Computed values

Pb2CrMoO8 [I-4m2, no. 119] was studied in r²SCAN (remark: doubtful), where its electron effective mass m* equals 1.38 m_e.
B4SbP3 [P-43m, no. 215] (under biaxial strain of +2% in the (110) plane) was studied in GFN1-xTB (tight binding), where its electron effective mass m* equals 0.54 m_e.
rhombohedral Al4C3 [R-3m] (+1.6% biaxial strain in the (0001) plane, other dimensions held) was studied in GGA-PBE (remark: doubtful), where its electron effective mass m* equals 0.35 m_e.
Within AM05, M'-lutetium tantalate [P2/c, no. 13] is found to have an electron effective mass m* of 1.92 m_e.